Compound & Symmetry & Case & Method & Remark & Result \\
\hline
Co7Pt3 & C2/m & (110) surface, 14.0 Å film & PBEsol & - & magnetic moment per atom 1.36 μ_B/atom \\
SrCaGa2 & Amm2 & - & LDA & doubtful: it includes the strain energy of another functional's geometry & formation energy per atom -0.51 eV/atom \\
α″-Fe8N & - & (101) surface plane, 16.5 Å film & HSE06 & - & N(E) within ~0.2 eV of EF 0.349 states/eV per atom; spin polarization near the Fermi level -35.63 %; largest atomic spin magnetic moment 3.183 Bohr magnetons \\
CaYAgS3 & P21/m & (100) surface plane, 14.6 Å film & r2SCAN+SOC & - & valence band maximum below the vacuum level 5.63 eV \\
TiNb2Ga4 & I4/mmm & (101) surface plane, 4.2 Å film & HSE06 & doubtful: it includes the strain energy of another functional's geometry & surface formation energy 1.59 J/m² \\
CuHgInTe3 & Cm & - & HISS & - & calculated bandgap 0.84 eV \\
FrTl2In & P21/m & neutral native Tl interstitial (Tl_i), 32-atom cell & r2SCAN & - & N(E) within ~0.4 eV of EF 0.439 states/eV per atom \\
Mg3Rh2NiIn3 & P-62m & (10-10) surface plane, 19.6 Å film & HSE06 & - & E_vac − EF 4.11 eV \\
delafossite silver aluminum oxide & R-3m & Hg-on-Ag substitution (Hg_Ag), 1 in 7 & r2SCAN+SOC & doubtful: it includes the strain energy of another functional's geometry & substitution energy E_sub 1.08 eV \\
Pb2FeTaO6 (lead iron tantalate) & I4/m & (100) surface plane, 11.2 Å film & r2SCAN & not the ground state & electron affinity 4.42 eV \\
LaYFe2CGe2 & Cm & - & PBEsol & without LO-TO splitting & highest Γ-point phonon frequency 858 cm-1 \\
Nb2WCN2 & P-6m2 & - & r2SCAN+SOC & - & N(E) within ~0.4 eV of EF 0.228 states/eV per atom \\
NO3Br & P212121 & - & HSE06+D3 & - & calculated largest spacing between adjacent energy levels near the Fermi level 3.904 eV; calculated ε(lowest unoccupied) − ε(highest occupied) 3.904 eV \\
TiV2Ta3Ge3 & Amm2 & - & MACE-MPA-0 (machine-learned potential) & - & G_VRH 93.08 GPa; Hill-averaged Young's modulus 240.2 GPa; highest phonon frequency at q = 0 for the cell used in the calculation 316.6 cm-1; ΔE_mix vs. P-62m TiTaGe and P-62m VTaGe 2.553 meV atom⁻¹; νH 0.290; isotropic aggregate VP 5.396 km s⁻¹ \\
Sr18Al17SnSi36 & R3m & - & r2SCAN+SOC & - & N(E) within ~0.4 eV of EF 0.172 states/eV per atom \\
MgVGaO4 & Imma & Ni-on-vanadium substitution (Ni_V), 1 in 4 & r2SCAN & - & unit-cell parameter a 5.865 Å; lattice parameter b 5.869 Å; unit-cell parameter c 8.293 Å; mean dopant–neighbour distance over the 6 closest atoms 2.066 Å; relative change in volume per atom -0.327 % \\
Hf6ZrNbN8 & C2 & - & optB88-vdW & - & N(E) within ~0.4 eV of EF 0.302 states/eV per atom \\
LaCdInGaAl4 & P4mm & - & r2SCAN & - & formation energy per atom -0.18 eV/atom \\
MgPd4As2 & P1 & - & PBEsol & - & unit-cell parameter a 5.281 Å; lattice parameter b 6.967 Å; unit-cell parameter c 7.167 Å \\
Mg2Ge (magnesium germanide) & P31m & neutral H in an interstitial position (H_i), 27-atom cell, Ge-rich & WC & doubtful: it includes the strain energy of another functional's geometry & defect formation enthalpy ΔHf 0.29 eV \\
SrPdF6 & R-3m & (11-20) surface plane, 10.9 Å film & PBEsol & - & electron affinity 6.75 eV \\
Mo2Ru5 & R-3m & (10-11) surface plane, 9.3 Å film & PBEsol & - & E_vac − EF 4.59 eV \\
Ca2ZnNAs & P21/m & (010) surface plane, 3.8 Å film & WC & - & electron affinity 1.30 eV \\
Mn2SnF6 & P-31m & (11-20) surface, 8.3 Å film & r2SCAN+rVV10 & - & magnetic moment per atom 1.11 μ_B/atom \\